Calculated properties

Within r2SCAN, the (100) facet of Ge$_{2}$LaNiRu (I$\bar{4}$m2, #119) (6.1 Å thin film) is found to have an E$_{surf}$ of 1.56 J m-2. Within PET-MAD-S 1.6+D3(BJ) (machine-learned potential), the (010) facet of Be$_{2}$SSe$_{4}$Zn$_{3}$ (Cm, #8) (5.7 Å thin film) is found to have an E$_{surf}$ of 0.64 J m-2. The (001) facet of Co$_{3}$FeGe (Cmcm, #63) (7.9 Å thin film) was studied in r2SCAN+rVV10 (remark: doubtful: it includes the strain energy of another functional's geometry), where its E$_{surf}$ equals 2.33 J m-2. Within PBEsol, the (001) facet of CoGeZr$_{2}$ (P2$_{1}$/m, #11) (6.9 Å thin film) is found to have an E$_{surf}$ of 1.88 J m-2. Within EAM (force field), the (0001) facet of Co$_{2}$NiTa (R$\bar{3}$m, #166) (6.2 Å thin film) is found to have an E$_{surf}$ of 2.06 J m-2. Within r2SCAN+rVV10, the (010) surface of SrPS4 (P-1) (12.7 Å film) is found to have an E$_{surf}$ of 0.29 J m-2. The (10$\bar{1}$1) facet of Pd$_{4}$W (R$\bar{3}$m, #166) (9.5 Å thin film) was studied in HSE06 (remark: doubtful: it includes the strain energy of another functional's geometry), where its E$_{surf}$ equals 1.87 J m-2. Within r2SCAN, the (100) facet of GdMn$_{2}$Si$_{2}$ (I4/mmm, #139) (7.7 Å thin film) (remark: doubtful) is found to have an E$_{surf}$ of 1.75 J m-2.